First-principles data

| compound | case | functional | remark | change in ideal work of separation per segregant atom, Rice-Wang thermodynamic model, segregant remaining at its as-fractured site (negative if embrittling) [eV] |
|---|---|---|---|---|
| B at the Mo Σ3 (112) symmetric tilt GB with [11̄0] tilt axis (bcc) | area per solute atom of 0.73 nm² | PBEsol | only its sign in r2SCAN was checked against measurements | -0.46 |